Crystal; Case; Theory; Remark; Initial-state Zn 1s binding energy relative to the average for zinc in the defect-free film [eV]; Zn 1s binding energy shift in the initial-state approximation, relative to the same atom without the defect [eV]
amorphous gallium-zinc oxide (2:1 Ga:Zn); "Zn atom (bonded to 4 O; to 3 O without the defect; 3.80 Å from the defect) at interstitial H (charge -1; as a hydroxyl; nearest metals Ga at 2.4 Å, Ga at 2.4 Å, Ga at 2.7 Å, Zn at 2.8 Å and Ga at 3.1 Å)"; r2SCAN; "not checked against measurements; a learned potential made the glass; metals trap two of the electrons; includes a lasting rearrangement of the glass; without the cell's charged background, about 0.2 eV higher per unit of positive charge; with the core hole its sign may differ"; 0.22; -0.12
a-InGaZnO₄ cooled at a rate of 3 × 10¹² K/s; "Zn atom (bonded to 4 O; 3.88 Å from the defect) at an O vacancy with one H 2.2 Å away (charge -1; as H on metal; the missing O was bonded to 2 Ga and 1 Zn; the metals nearest to the vacant site are Ga at 1.6 Å, Ga at 1.6 Å, Zn at 2.1 Å, Ga at 3.2 Å and Zn at 3.4 Å)"; r2SCAN; "not checked against measurements; a learned potential made the glass; metals trap two of the electrons, and in HSE06 such forms are almost never as stable as charge +1; without the cell's charged background, about 0.2 eV higher per unit of positive charge; with the core hole its sign may differ"; -0.56; -0.19
amorphous indium-zinc oxide (1:5 In:Zn); "Zn atom (bonded to 4 O; to 5 O without the defect; 2.55 Å from the defect) at interstitial H (charge -1; as a hydroxyl; nearest metals Zn at 2.5 Å, Zn at 2.5 Å, Zn at 2.6 Å, Zn at 2.7 Å and In at 2.9 Å)"; r2SCAN; "not checked against measurements; a learned potential made the glass; it may ionize in a larger cell; metals trap two of the electrons, and in HSE06 such forms are almost never as stable as charge +1; includes a lasting rearrangement of the glass; without the cell's charged background, about 0.2 eV higher per unit of positive charge; with the core hole its sign may differ"; 0.79; 0.51
amorphous indium-zinc oxide (1:2 In:Zn); "Zn atom (bonded to 4 O; 2.98 Å from the defect) at an O vacancy with two H 4.3 Å away (charge 0; as two H on metals; the missing O was bonded to 4 In; the metals nearest to the vacant site are In at 2.2 Å, In at 2.7 Å, In at 2.7 Å, In at 2.9 Å and Zn at 3.0 Å)"; r2SCAN; "not checked against measurements; a learned potential made the glass; includes a lasting rearrangement of the glass; with the core hole its sign may differ"; -0.25; -0.05
amorphous multicomponent oxide with In, Ga and Zn cations in a mole ratio of 1:1:4; "Zn atom (bonded to 4 O; 2.53 Å from the defect) at interstitial H (charge -1; as a hydroxyl; nearest metals Zn at 2.5 Å, Zn at 2.7 Å, Zn at 2.8 Å, Zn at 2.8 Å and Ga at 3.0 Å)"; r2SCAN; "not checked against measurements; a learned potential made the glass; metals trap two of the electrons, and in HSE06 such forms are almost never as stable as charge +1; without the cell's charged background, about 0.2 eV higher per unit of positive charge; with the core hole its sign may differ"; 0.38; 0.48
amorphous indium-zinc oxide (1:1 In:Zn); "Zn atom (bonded to 4 O; 2.96 Å from the defect) at interstitial H (charge -1; as a hydroxyl; nearest metals Zn at 2.6 Å, Zn at 2.6 Å, In at 2.7 Å, In at 2.7 Å and Zn at 3.0 Å)"; r2SCAN; "not checked against measurements; a learned potential made the glass; it may ionize in a larger cell; metals trap two of the electrons, and in HSE06 such forms are almost never as stable as charge +1; includes a lasting rearrangement of the glass; without the cell's charged background, about 0.2 eV higher per unit of positive charge; with the core hole its sign may differ"; -0.25; 0.12
amorphous multicomponent oxide with In, Ga and Zn cations in a mole ratio of 1:3:6; "Zn atom (bonded to 4 O and 1 H; to 4 O without the defect; 1.80 Å from the defect) at an O vacancy with one H 2.5 Å away (charge -1; as H on metal; the missing O was bonded to 1 Ga and 2 Zn; the metals nearest to the vacant site are Zn at 1.3 Å, Ga at 1.7 Å, Ga at 2.8 Å, Zn at 2.9 Å and Zn at 3.4 Å)"; r2SCAN; "not checked against measurements; a learned potential made the glass; metals trap two of the electrons, and in HSE06 such forms are almost never as stable as charge +1; without the cell's charged background, about 0.2 eV higher per unit of positive charge; with the core hole its sign may differ"; 0.00; -0.22
amorphous multicomponent oxide with In, Ga and Zn cations in a mole ratio of 3:1:1; "Zn atom (neighbours O at 1.94, 2.00, 2.15 and 2.17 Å; H at 1.68 Å; nearest metal In at 2.88 Å; 1.45 Å from the defect) at an O vacancy holding one H (charge +1; as H on metal; the missing O was bonded to 2 In and 2 Zn; nearest metals Zn at 1.5 Å, In at 2.2 Å, In at 2.3 Å, Zn at 2.3 Å and Zn at 3.4 Å)"; r2SCAN; "not checked against measurements; a learned potential made the glass; without the cell's charged background, about 0.2 eV higher per unit of positive charge; with the core hole its sign may differ"; 0.42; 0.19
amorphous In-Ga-Zn oxide (In:Ga:Zn = 5:1:6); "Zn atom (neighbours O at 1.97, 1.97, 1.98 and 2.01 Å; nearest metal Zn at 2.84 Å; 2.41 Å from the defect) at interstitial H (charge +1; as a hydroxyl; nearest metals Zn at 2.4 Å, In at 2.5 Å, In at 2.6 Å, In at 2.7 Å and In at 3.0 Å)"; r2SCAN; "not checked against measurements; a learned potential made the glass; the structure isn't a minimum in HSE06; without the cell's charged background, about 0.2 eV higher per unit of positive charge; with the core hole its sign may differ"; 0.13; 0.37
amorphous multicomponent oxide with In, Ga and Zn cations in a mole ratio of 2:1:3; "Zn atom (bonded to 4 O; 3.65 Å from the defect) at interstitial H (charge -1; as H on metal; nearest metals Zn at 1.7 Å, Ga at 1.8 Å, In at 2.6 Å, Ga at 3.0 Å and Zn at 3.0 Å)"; r2SCAN; "not checked against measurements; a learned potential made the glass; usually not the lowest form at this charge; without the cell's charged background, about 0.2 eV higher per unit of positive charge; with the core hole its sign may differ"; 0.14; 0.00
amorphous Ga-Zn oxide (Ga:Zn = 1:2); "Zn atom (bonded to 4 O; 3.83 Å from the defect) at an O vacancy holding one H (charge +1; as H on metal; the missing O was bonded to 3 Ga; nearest metals Ga at 1.8 Å, Ga at 1.9 Å, Ga at 2.5 Å, Zn at 3.4 Å and Zn at 3.6 Å)"; r2SCAN; "not checked against measurements; a learned potential made the glass; includes a lasting rearrangement of the glass; without the cell's charged background, about 0.2 eV higher per unit of positive charge; with the core hole its sign may differ"; 0.08; -0.10
amorphous gallium-zinc oxide (1:5 Ga:Zn); "Zn atom (bonded to 3 O; to 4 O without the defect; 2.68 Å from the defect) at an O vacancy holding two H (charge +2; as one H on metal and a hydroxyl; the missing O was bonded to 4 Zn; nearest metals Zn at 1.9 Å, Zn at 2.0 Å, Zn at 2.4 Å, Zn at 2.7 Å and Zn at 3.5 Å)"; r2SCAN; "not checked against measurements; a learned potential made the glass; without the cell's charged background, about 0.2 eV higher per unit of positive charge; with the core hole its sign may differ"; 0.78; 0.85
amorphous indium-zinc oxide (1:3 In:Zn); "Zn atom (bonded to 4 O; 2.72 Å from the defect) at interstitial H (charge -1; as a hydroxyl; nearest metals In at 2.5 Å, Zn at 2.5 Å, Zn at 2.6 Å, Zn at 2.6 Å and Zn at 2.7 Å)"; r2SCAN; "not checked against measurements; a learned potential made the glass; it may ionize in a larger cell; metals trap two of the electrons, and in HSE06 such forms are almost never as stable as charge +1; includes a lasting rearrangement of the glass; without the cell's charged background, about 0.2 eV higher per unit of positive charge; with the core hole its sign may differ"; -0.04; 0.09
amorphous multicomponent oxide with In, Ga and Zn cations in a mole ratio of 2:1:2; "Zn atom (bonded to 5 O; to 4 O without the defect; 2.69 Å from the defect) at interstitial H (charge -1; as a hydroxyl; nearest metals In at 2.7 Å, Zn at 2.7 Å, Zn at 2.7 Å, Ga at 2.9 Å and Zn at 3.0 Å)"; r2SCAN; "not checked against measurements; a learned potential made the glass; metals trap two of the electrons, and in HSE06 such forms are almost never as stable as charge +1; includes a lasting rearrangement of the glass; without the cell's charged background, about 0.2 eV higher per unit of positive charge; with the core hole its sign may differ"; -0.42; -0.34
amorphous multicomponent oxide with In, Ga and Zn cations in a mole ratio of 3:2:1; "Zn atom (bonded to 4 O; 3.46 Å from the defect) at an O vacancy holding one H (charge +1; as H on metal; the missing O was bonded to 2 In and 1 Ga; nearest metals In at 1.9 Å, In at 2.1 Å, Ga at 2.7 Å, Ga at 3.1 Å and Ga at 3.4 Å)"; r2SCAN; "not checked against measurements; a learned potential made the glass; without the cell's charged background, about 0.2 eV higher per unit of positive charge; with the core hole its sign may differ"; 0.12; -0.04
amorphous multicomponent oxide with In, Ga and Zn cations in a mole ratio of 1:4:1; "Zn atom (bonded to 5 O; 3.70 Å from the defect) at interstitial H (charge -1; as a hydroxyl; nearest metals Ga at 2.5 Å, Ga at 2.6 Å, In at 2.8 Å, Ga at 2.8 Å and Ga at 3.6 Å)"; r2SCAN; "not checked against measurements; a learned potential made the glass; metals trap two of the electrons, and in HSE06 such forms are almost never as stable as charge +1; without the cell's charged background, about 0.2 eV higher per unit of positive charge; with the core hole its sign may differ"; -0.23; -0.18
amorphous In-Ga-Zn oxide (In:Ga:Zn = 2:3:1); "Zn atom (bonded to 4 O and 1 H; to 5 O without the defect; 1.85 Å from the defect) at interstitial H (charge -1; as H on metal; nearest metals In at 1.8 Å, Zn at 1.9 Å, Ga at 2.3 Å, In at 2.6 Å and In at 3.5 Å)"; r2SCAN; "not checked against measurements; a learned potential made the glass; usually not the lowest form at this charge; includes a lasting rearrangement of the glass; without the cell's charged background, about 0.2 eV higher per unit of positive charge; with the core hole its sign may differ"; 0.74; 0.23
amorphous gallium-zinc oxide (1:1 Ga:Zn); "Zn atom (bonded to 4 O; 3.53 Å from the defect) (the higher in shift of 2 such) at an O vacancy holding one H (charge -1; as H on metal; the missing O was bonded to 2 Ga and 1 Zn; nearest metals Ga at 1.7 Å, Ga at 2.0 Å, Zn at 2.2 Å, Ga at 3.6 Å and Ga at 3.6 Å)"; r2SCAN; "not checked against measurements; a learned potential made the glass; metals trap two of the electrons; without the cell's charged background, about 0.2 eV higher per unit of positive charge; with the core hole its sign may differ"; -0.29; -0.06
amorphous multicomponent oxide with In, Ga and Zn cations in a mole ratio of 1:3:2; "Zn atom (bonded to 4 O; 3.56 Å from the defect) at an O vacancy (charge +2; the missing O was bonded to 2 In and 1 Ga; nearest metals In at 2.2 Å, Ga at 2.8 Å, In at 3.0 Å, Zn at 3.2 Å and Ga at 3.3 Å)"; r2SCAN; "not checked against measurements; a learned potential made the glass; without the cell's charged background, about 0.2 eV higher per unit of positive charge; with the core hole its sign may differ"; -0.21; 0.04
amorphous indium-zinc oxide (2:1 In:Zn); "Zn atom (bonded to 4 O; 3.93 Å from the defect) at an O vacancy holding two H (charge +2; as one H on metal and a hydroxyl; the missing O was bonded to 1 In and 2 Zn; nearest metals Zn at 1.7 Å, In at 2.1 Å, Zn at 2.5 Å, In at 3.4 Å and In at 3.5 Å)"; r2SCAN; "not checked against measurements; a learned potential made the glass; without the cell's charged background, about 0.2 eV higher per unit of positive charge; with the core hole its sign may differ"; -0.13; 0.07
amorphous In-Ga-Zn oxide (In:Ga:Zn = 1:1:2); "Zn atom (bonded to 4 O; 3.70 Å from the defect) at an O vacancy (charge +2; the missing O was bonded to 1 In and 2 Ga; nearest metals Ga at 1.8 Å, In at 2.4 Å, Ga at 2.7 Å, Ga at 3.2 Å and In at 3.6 Å)"; r2SCAN; "not checked against measurements; a learned potential made the glass; without the cell's charged background, about 0.2 eV higher per unit of positive charge; with the core hole its sign may differ"; 0.04; 0.14
amorphous gallium-zinc oxide (5:1 Ga:Zn); "Zn atom (bonded to 4 O; 3.94 Å from the defect) at interstitial H (charge -1; as a hydroxyl; nearest metals Ga at 2.4 Å, Ga at 2.5 Å, Ga at 2.9 Å, Ga at 3.0 Å and Ga at 3.2 Å)"; r2SCAN; "not checked against measurements; a learned potential made the glass; metals trap two of the electrons; includes a lasting rearrangement of the glass; without the cell's charged background, about 0.2 eV higher per unit of positive charge; with the core hole its sign may differ"; 0.03; -0.11
amorphous In-Ga-Zn oxide (In:Ga:Zn = 2:1:1); "Zn atom (bonded to 5 O; to 4 O without the defect; 3.54 Å from the defect) at an O vacancy with one H 2.6 Å away (charge -1; as H on metal; the missing O was bonded to 2 In and 2 Zn; the metals nearest to the vacant site are Zn at 1.6 Å, In at 1.9 Å, In at 2.1 Å, Zn at 2.5 Å and Zn at 3.5 Å)"; r2SCAN; "not checked against measurements; a learned potential made the glass; metals trap two of the electrons, and in HSE06 such forms are almost never as stable as charge +1; without the cell's charged background, about 0.2 eV higher per unit of positive charge; with the core hole its sign may differ"; 0.03; 0.16
amorphous indium-zinc oxide (5:1 In:Zn); "Zn atom (bonded to 4 O; 3.67 Å from the defect) at an O vacancy holding one H (charge -1; as H on metal; the missing O was bonded to 4 In; nearest metals In at 1.7 Å, In at 2.4 Å, In at 2.4 Å, In at 2.8 Å and Zn at 3.4 Å)"; r2SCAN; "not checked against measurements; a learned potential made the glass; metals trap two of the electrons, and in HSE06 such forms are almost never as stable as charge +1; without the cell's charged background, about 0.2 eV higher per unit of positive charge; with the core hole its sign may differ"; -0.06; -0.13